Simulation summary

- m-zirconia, substitutional Mo impurity at the Zr site, charge +1, spin 1/2, about C1 symmetry, nucleus: Mo with 7 O at 1.88 to 2.31 Å, part of the defect and with the most spin: DFT-HSE06 (remark: not checked against measurements) CQ(⁹⁵Mo) 10.5 MHz, asymmetry parameter η 0.29